Task: estimate the v2-sregTM result for the (010) face of BaSnCuSe3 (space group P21/m, no. 11) (8.3 Å slab).
Answer: electron affinity χ 3.44 eV

Task: estimate the DFT-PBEsol result for the (001) face of CsO4Br (space group I41/amd, no. 141) (18.5 Å slab).
Answer: electron affinity χ 3.97 eV

Q: What does HSE06+D3 give for an ultrathin sheet of Sr2ZnO2I2 (space group I4/mmm, no. 139) (N = 2 layers)?
A: The electron affinity χ is 3.09 eV.

Task: estimate the DFT-HSE06 result for the (010) face of In3Al2N3P2 (space group Cm, no. 8) (3.6 Å slab).
Answer: electron affinity χ 3.31 eV

Q: What does MS-PBEl give for the (11-20) face of SrHOBr (space group P63mc, no. 186) (8.3 Å slab)?
A: The electron affinity χ is 1.30 eV.

Task: estimate the DFT-HSE06 result for the (0001) face of Co2Se3 (space group R-3c, no. 167) (10.3 Å slab) (remark: doubtful).
Answer: electron affinity χ 4.41 eV

Task: estimate the r²SCAN+D3(BJ) result for a sheet of Sb2STe2 (space group P2/m) (2 layers).
Answer: electron affinity χ 4.66 eV

Task: estimate the SOGGA result for the (100) surface of Na3AuO2 (space group P42/mnm) (9.7 Å film).
Answer: electron affinity χ 1.88 eV

Q: What does DFT-r2SCAN give for the (100) surface of Sr2ScO3F (space group P4/nmm) (4.0 Å film)?
A: The electron affinity χ is 1.04 eV.

Task: estimate the HSE06+D3 result for an ultrathin sheet of Sb2SeTe2 (space group P2/m, no. 10) (N = 3 layers).
Answer: electron affinity χ 4.47 eV

Task: estimate the MS2 result for the (101) face of InTe (space group I4/mcm, no. 140) (8.1 Å slab).
Answer: electron affinity χ 4.01 eV

Q: What does HSE12s give for the (100) surface of Ag2HgGeTe4 (space group I-42m) (6.3 Å film)?
A: The electron affinity χ is 4.13 eV.